{"compound": "orthorhombic copper germanium selenide", "method": "r²SCAN+rVV10", "magnetization M [μB per atom]": 0.00}
{"compound": "BaCu2Sn2", "space_group": "I4/mmm", "method": "r²SCAN", "magnetization M [μB per atom]": 0.00}
{"compound": "TlPo", "space_group": "Fm-3m, #225", "method": "r²SCAN+rVV10", "magnetization M [μB per atom]": 0.00}
{"compound": "AlSc2Li", "space_group": "Fm-3m, #225", "method": "r²SCAN", "magnetization M [μB per atom]": 0.00}
{"compound": "Zn2CdNi3", "space_group": "R3m, #160", "method": "r²SCAN", "magnetization M [μB per atom]": 0.00}
{"compound": "KTh2V3O12", "space_group": "I41/a", "method": "r²SCAN", "magnetization M [μB per atom]": 0.00}
{"compound": "Ba2SrTeO6", "space_group": "R-3", "method": "r²SCAN+rVV10", "magnetization M [μB per atom]": 0.00}
{"compound": "NaInTa2S4", "space_group": "R-3m", "method": "r²SCAN+rVV10", "magnetization M [μB per atom]": 0.00}
{"compound": "Zr4Te3S", "space_group": "P-6m2, #187", "method": "r²SCAN", "magnetization M [μB per atom]": 0.00}
{"compound": "Heusler Pd2HfAl", "space_group": "Fm-3m", "method": "r²SCAN+rVV10", "magnetization M [μB per atom]": 0.00}
{"compound": "ScZnON", "space_group": "P3m1, #156", "method": "r²SCAN", "magnetization M [μB per atom]": 0.00}
{"compound": "NiMnAs2", "space_group": "P-3m1, #164", "method": "r²SCAN", "magnetization M [μB per atom]": 0.00}
{"compound": "silver antimony disulfide", "space_group": "R-3m, #166", "method": "r²SCAN+rVV10", "magnetization M [μB per atom]": 0.00}
{"compound": "CsBaBi", "space_group": "Pnma", "method": "r²SCAN+rVV10", "magnetization M [μB per atom]": 0.00}
{"compound": "K3Hg6Sn4F23", "space_group": "C2/m", "method": "r²SCAN", "magnetization M [μB per atom]": 0.00}
{"compound": "RuReTa2", "space_group": "Fm-3m, #225", "method": "r²SCAN", "magnetization M [μB per atom]": 0.00}
{"compound": "InAuBa6N2", "space_group": "Amm2, #38", "method": "r²SCAN", "magnetization M [μB per atom]": 0.00}
{"compound": "Ca2SbN3", "space_group": "C2/m", "method": "r²SCAN", "magnetization M [μB per atom]": 0.00}
{"compound": "CoLi2Si", "space_group": "F-43m, #216", "method": "r²SCAN", "magnetization M [μB per atom]": 0.00}
{"compound": "pyrite-type rhodium ditelluride", "method": "r²SCAN", "magnetization M [μB per atom]": 0.00}
{"compound": "SnZrS2", "space_group": "P63/mmc, #194", "method": "PBEsol", "magnetization M [μB per atom]": 0.00}
{"compound": "SrLaPt2Sb2", "space_group": "P-3m1", "method": "r²SCAN", "magnetization M [μB per atom]": 0.00}
{"compound": "BaSbO3", "space_group": "R-3", "method": "HSE06", "magnetization M [μB per atom]": 0.00}
{"compound": "InLuCsF7", "space_group": "P4mm, #99", "method": "r²SCAN", "magnetization M [μB per atom]": 0.00}